{"formula": "alpha-Si3N4", "sg": "P31c", "case": "interstitial Au, with the pure elements as reservoirs", "xc": "HSE06 hybrid DFT", "remark": "a lower state may be missing; not checked against measurements", "formation energy with Fermi level in mid gap [eV]": 4.08, "most stable charge with Fermi level in mid gap [e]": 1, "formation energy with Fermi level at valence band top (charge +1) [eV]": 1.01, "formation energy with Fermi level at valence band top (charge 0) [eV]": 4.64, "formation energy with Fermi level at valence band top (charge -1) [eV]": 8.53, "formation energy with Fermi level at valence band top (charge -3) [eV]": 20.15}